Simulation summary

Formula	Space group	Functional	Remark	Result
BaAg2Bi2	I4/mmm, #139	r²SCAN+rVV10	-	interband ε_2 at 3 eV 12; interband ε_2 at 5 eV 6.8
Ba2SiTe2S2	P21/m, #11	r²SCAN+rVV10 shifted to the HSE06 gap	-	calculated E_onset − E_g 0.75 eV; photon energy hν at the 10 per micron onset of direct absorption 3.31 eV; direct absorption coefficient at 589 nm 0.00 per μm; ideal PCE at 0.5 μm absorber thickness (direct transitions only) 3.8 %
Cs2RbAgCl4	Cmcm, #63	r²SCAN+rVV10	-	Ag–Cl nearest-neighbor distance 2.58 Å; Cs–Cl nearest-neighbor distance 3.27 Å; Rb–Cl nearest-neighbor distance 3.35 Å
Nb5GaSi2	I4/mcm, #140	r2SCAN	-	principal EFG component V_zz at the Ga site 1.75 ×10²¹ V/m²; EFG asymmetry (Ga) 0.00; magnitude of the Ga quadrupole coupling constant 7.24 MHz; highest pure quadrupole resonance frequency of gallium 3.62 MHz; principal EFG component V_zz at the Si site 2.26 ×10²¹ V/m²; EFG asymmetry (Si) 0.36
GaTi5Se8	P1, #1	r2SCAN	-	number of 4s electrons per gallium atom in filled states 1.8; normalized first moment of the occupied Ga 4s projected density of states about E_F -5.00 eV; number of 4p electrons per gallium atom in filled states 1.0; number of 3d electrons per titanium atom in filled states 2.8; normalized first moment of the occupied Ti 3d projected density of states about E_F -2.65 eV; number of 4p electrons per selenium atom in filled states 4.6
SrGaN	P4/nmm	r2SCAN	-	T_lum (film thickness 10 nm) 63 %; spectral width of the hyperbolic regime 0.31 eV; mean interband ε″ (800–2500 nm) 8.6
C10H8N4O2	P21/c, #14	r²SCAN+rVV10	-	principal EFG component V_zz at the O site 15.8 ×10²¹ V/m²; EFG asymmetry (O) 0.27; magnitude of the O quadrupole coupling constant 9.78 MHz; highest pure quadrupole resonance frequency of oxygen 2.89 MHz
Sc2MgIn5	Pbam, #55	r2SCAN	-	ε_1 at 633 nm -15; imaginary part of the dielectric constant at a wavelength of 633 nm 34
Ni5Ir	P-62m	r2SCAN	-	N(E_F) including spin-orbit coupling 1.21 per eV per atom; SOC-corrected cohesive energy 4.85 eV/atom
Y2Ni4ZnSn3	P-4m2, #115	r2SCAN	-	spectral reflectance R(λ) at 450 nm 39 %; spectral reflectance R(λ) at 550 nm 43 %; spectral reflectance R(λ) at 633 nm 57 %; spectral reflectance R(λ) at 650 nm 58 %
HoRhIn5	P4/mmm	r2SCAN	-	mean Bader charge on holmium atoms 1.38 e; mean Bader charge on rhodium atoms -0.99 e; mean Bader charge on indium atoms -0.08 e
Y4Rh7Ga6	Im-3m, #229	r2SCAN	metallic, and in good metals electrons carry most of the heat	K/G 2.29; v_l 4.91 km/s; shear sound velocity 2.58 km/s; average elastic wave velocity v_m 2.88 km/s; T_D 332 K; κ_L,min 0.84 W m⁻¹ K⁻¹
CaCu8Zn4	I4/mmm, #139	r2SCAN	-	principal EFG component V_zz at the Ca site 0.63 ×10²¹ V/m²; EFG asymmetry (Ca) 0.00; magnitude of the Ca quadrupole coupling constant 0.622 MHz; highest pure quadrupole resonance frequency of calcium 0.133 MHz; principal EFG component V_zz at the Zn site -3.06 ×10²¹ V/m²; EFG asymmetry (Zn) 0.94
La4GeSb2Te	P2/m, #10	HSE06	-	calculated band gap in the presence of spin-orbit coupling 0.00 eV
TaAuAl2	P4/mmm, #123	r2SCAN	metallic, and in good metals electrons carry most of the heat	K/G 2.16; v_l 4.85 km/s; shear sound velocity 2.60 km/s; average elastic wave velocity v_m 2.90 km/s; T_D 343 K; κ_L,min 0.88 W m⁻¹ K⁻¹
Ca3Mg2Ni13	R-3m, #166	r²SCAN + SOC	-	magnetic anisotropy constant K 0.22 MJ/m³; magnetic anisotropy energy (MAE) 0.027 meV per magnetic atom; magnetic anisotropy field H_K 2.5 T; hardness parameter κ 2.39; BH_max limit 10 kJ/m³; spin magnetisation 0.22 T